Computed values

DFT-r2SCAN gives interstitially incorporated O close to where the SiO$_2$ film meets the 4H-SiC(11$\bar{2}$0) substrate (0.0 Å deep in the amorphous SiO$_2$ measured from interface #1, number of Si bonds 3 for charge +2 e and 2 for charge -2 e) (remark: one site in one model; includes a wider rearrangement of the stack; the defect moves or rebonds away from this site; its depth differs with its charge; the same calculation in HSE06 missed its lab check) a disproportionation energy U_eff for 2 D^q → D^(q+1) + D^(q−1), q = +1 of -0.42 eV and a disproportionation energy U_eff for 2 D^q → D^(q+1) + D^(q−1), q = 0 of 2.29 eV.